Computed values

With DFT (r2SCAN), we obtain for K2CrO4 (Pnma) a maximum polar-mode LO frequency ω_LO of 991 1/cm.
With r2SCAN+SOC, we obtain for holes in Al2SiS (I-42d) a Seebeck coefficient at 900 K and a carrier concentration of 1e+18 cm⁻³ of 808 μV/K, a Seebeck coefficient at 900 K and a carrier concentration of 1e+19 cm⁻³ of 615 μV/K, a Seebeck coefficient at 900 K and a carrier concentration of 1e+20 cm⁻³ of 418 μV/K and a Seebeck coefficient at 900 K and a carrier concentration of 1e+21 cm⁻³ of 229 μV/K.
With HSE06+SOC, we obtain for n-type conduction in LiCa2SiN3 (P21/c, #14) a Seebeck coefficient at room temperature and a carrier concentration of 1e+18 cm⁻³ of -423 μV/K, a Seebeck coefficient at room temperature and a carrier concentration of 1e+19 cm⁻³ of -246 μV/K, a Seebeck coefficient at room temperature and a carrier concentration of 1e+20 cm⁻³ of -145 μV/K and a Seebeck coefficient at room temperature and a carrier concentration of 1e+21 cm⁻³ of -52 μV/K.
With DFT (r2SCAN), we obtain for Ba5OS4 (I4, #79) a n (E ⊥ c) of 2.088 and a refractive index for polarisation parallel to the c-axis of 2.094.
With r2SCAN+SOC, we obtain for n-type conduction in SrY2Si2S8 (Cc, #9) (remark: The electrons are so heavy that they may hop rather than move in bands, which the calculation assumes) a Seebeck coefficient at room temperature and a carrier concentration of 1e+18 cm⁻³ of -691 μV/K, a Seebeck coefficient at room temperature and a carrier concentration of 1e+19 cm⁻³ of -493 μV/K, a Seebeck coefficient at room temperature and a carrier concentration of 1e+20 cm⁻³ of -295 μV/K and a Seebeck coefficient at room temperature and a carrier concentration of 1e+21 cm⁻³ of -102 μV/K.
Calculations on AlCr5Se8 (F-43m, #216) with hybrid DFT (HSE06) yield a high-frequency dielectric constant ε_∞ of 12.0, a refractive index of 3.47, a birefringence Δn of 0.000, a below-bandgap Fresnel reflectance of 0.305 and an electronic polarisability of 55.9 Å³ per formula unit.
Calculations on MgFeSi2O6 (C2/c, #15) with r2SCAN+U and HSE06 yield a frequency of the most intense IR-active phonon of 944 1/cm, an integrated IR intensity (strongest peak) of 1159 km/mol, a total intensity of the IR-active modes of 7030 km/mol and a maximum polar-mode LO frequency ω_LO of 1138 1/cm.
With DFT (r2SCAN), we obtain for Sr2AgSbO6 (P21/c, #14) (600 K) a 50% quantile of the κ_L-weighted phonon frequency distribution of 59 1/cm and a 90% quantile of the κ_L-weighted phonon frequency distribution of 220 1/cm.